First-principles data

DFT (PBEsol) predicts that SnGe (P-6m2, no. 187) has a theoretical band gap of 0.0 eV.